Computed values

rev-vdW-DF2 run on the reaction CHICO* + O* → CICO* + OH* on Ru(0001) (remark: further bonds break past the saddle) finished: d(C–H) at the transition state for the bond being cleaved = 1.47 Å, H–O distance in the transition state, forming bond = 1.17 Å, ν_imag of the transition state (magnitude, slab frozen) = 1133 cm-1, Bader charge on the adsorbate in the transition state (net) = -1.32 e, ZPE correction to the forward barrier = -0.16 eV